r2SCAN0 predicts that HfSi2N4 [#122] (using the GeSi2N4 cell parameters) has a theoretical band gap of 5.1 eV.

BLYP predicts that Mg6SSe5 [#146] has a theoretical band gap of 2.9 eV.

HSE06@PBE gives a two-dimensional crystal of BiSbSe3 a theoretical band gap of 1.1 eV.

DFT-HSE06 predicts that Au2P3 [#12] (under uniaxial strain of +1.5% in the [001] direction) (remark: doubtful: so small a gap may close between the k-points) has a theoretical band gap of 0.1 eV.

HSE06@PBE predicts that ordered In0.5Ga0.5Se [#6] has a theoretical band gap of 1.1 eV.

PBE0@PBE predicts that HfZrS4 [P2/m] (+2% biaxial strain in the (100) plane) has a theoretical band gap of 2.4 eV.

DFT-HSE06 gives InAl5N6 [#10] a theoretical band gap of 4.8 eV.

DFT-r2SCAN gives PdO2 [#141] a theoretical band gap of 0.0 eV.

DFT-PBE predicts that a two-dimensional crystal of NbInS4 has a theoretical band gap of 0.2 eV.

DFT-PBE predicts that MgGeZnO3 [#156] has a theoretical band gap of 0.6 eV.

DFT (LDA) predicts that GeCO4 [#5] (using the SiCO4 cell parameters) has a theoretical band gap of 3.4 eV.

HSE06@PBE predicts that AlGa4InN6 [#8] has a theoretical band gap of 2.6 eV.